## gas-phase dissociative electron attachment e⁻ + InMe(OMe)2 → InMe(OMe)⁻ + OCH3
CCSD(T)//ωB97X-D3(BJ) results
remark: not checked against measurements
0 K thermochemical threshold energy: 1.41 eV

## gaseous SiH2(CF3), name: dihydrido(trifluoromethyl)silicon
PBE0-D3(BJ)//ωB97X-D3(BJ) results
remark: not checked against measurements
first vertical ionization energy: 9.57 eV
AIE (cation rearranges): 6.88 eV
electron affinity at the fixed neutral geometry: 1.47 eV
anion vertical electron detachment energy (VEDE): 2.70 eV

## Ni(PF₃)₄ on the Ni/Si-terminated (111) surface of NiSi
optB88-vdW//rev-vdW-DF2 results
remark: the same calculation in rev-vdW-DF2 missed its lab check
adsorption energy (negative values indicate binding): -0.73 eV
E_f (vs. Ni(s), HF(g), PH₃(g), H₂(g)): -8.79 eV

## (0001)-oriented α-quartz (SiO₂) with 9.7 × 10¹⁴ geminal surface hydroxyls per cm², etch step (*O)SiCl3 + HCl(g) + H2O(g) → *OH + H2O(g) + SiCl4(g) (HCl breaking the last Si-O back bond, with H2O as the proton's relay; once the site has reacted with 1 HCl), 1.44 nm² surface cell
HSE06-D3(BJ)//r²SCAN+rVV10 with a CCSD(T) cluster correction results
remark: not checked against measurements; a lower adsorbed state, with the proton already passed, may exist
ΔE_ads of the co-adsorbed reactant pair (negative if favorable): -0.77 eV

## breakdown of CHC already adsorbed on iridium (111) into CH* and adsorbed C
optB88-vdW//rev-vdW-DF2 results
remark: the same calculation in rev-vdW-DF2 missed its lab check
activation energy from the adsorbed reactant: 0.74 eV

## amorphous In-Ga-Zn-O (In:Ga:Zn = 4:2:3), In atom (bonded to 5 O; 3.80 Å from the defect) at an O vacancy (charge +2; the missing O was bonded to 1 In, 1 Ga and 2 Zn; nearest metals Zn at 2.1 Å, In at 2.5 Å, Ga at 2.6 Å, Zn at 2.7 Å and Zn at 3.5 Å)
DFT (r2SCAN) results
remark: such values missed their lab check, which had only other elements; a learned potential made the glass; includes a lasting rearrangement of the glass
C_Q (e²qQ/h) of ¹¹⁵In: -288 MHz
asymmetry ηQ of the quadrupole coupling tensor: 0.66

## scandium-doped tetragonal ZrO₂ (space group P42/nmc) with Sc on 6.25% of its cation sites and compensating vacancies on 1.56% of its O sites, coherent with the (001) plane of the polar phase at -3% biaxial strain, in its own most stable orientation, one SQS supercell (Zr₃₀Sc₂O₆₃)
r²SCAN+rVV10 results
effective coordination number around Sc: 6.1
average bond length of Sc: 2.125 Å
effective coordination number around Zr: 6.7
average bond length of Zr: 2.141 Å
effective coordination number around O: 3.4
average bond length of O: 2.141 Å

## GeAsSe (Pnna), Sb on Se's site, with the pure elements as reservoirs
hybrid DFT (HSE06) results
remark: not checked against measurements
defect formation energy at mid-gap: 1.65 eV
favoured charge state with the Fermi energy at the middle of the band gap: 0.00 e
formation energy (charge +1, Fermi level at VBM): 0.94 eV
formation energy (charge 0, Fermi level at VBM): 1.65 eV
formation energy (charge -1, Fermi level at VBM): 3.08 eV

## amorphous In-Ga-Zn-O (In:Ga:Zn = 2:2:1), Ga atom (bonded to 4 O at 1.82 to 1.86 Å), non-defective cell, melt-quench realization 6
DFT (r2SCAN) results
remark: such values missed their lab check; a learned potential made the glass
⁷¹Ga NMR quadrupolar coupling parameter C_Q: -17.3 MHz
asymmetry ηQ of the quadrupole coupling tensor: 0.55

## the gas-phase dissociation Ir(EtCp)(CO)⁺ → Ir(CO)⁺ + EtCp
ωB97M-V//ωB97X-D3(BJ) results
remark: not checked against measurements
energy change on dissociation at 0 K: 4.97 eV

## gas-phase dissociation Ta(NMe2)5 → Ta(NMe2)4 + NMe2
PBE0-D3(BJ)//ωB97X-D3(BJ) results
remark: not checked against measurements
bond dissociation energy (BDE) at 0 K: 2.71 eV

## Ga1 In1 O4 Zn1 (P2/m), (Zn(Ga) + V(O)) complex, cation-ordered cell, O site with 2 Ga + 2 Zn neighbours and average bond length 1.99 Å, M = 1 μB at charge 0, M = 0 μB at charge -1
HISS results
remark: one charge is never the lowest (negative U); such values missed their lab check
E_rel (q = 0, from the q = -1 geometry): 1.39 eV
Huang–Rhys factor in charge state 0, starting from the geometry of charge state -1: 64
effective vibrational energy ħΩ of the charge 0 state along the 0/-1 configuration coordinate: 19 meV
E_rel (q = -1, from the q = 0 geometry): 1.07 eV
Huang–Rhys factor in charge state -1, starting from the geometry of charge state 0: 42
effective vibrational energy ħΩ of the charge -1 state along the 0/-1 configuration coordinate: 21 meV